{"compound": "MnS", "space_group": "R3̄m", "system": "neutral carbon in an interstitial position, 28-site supercell", "method": "PBE", "largest host-atom relaxation distance [Å]": 0.768}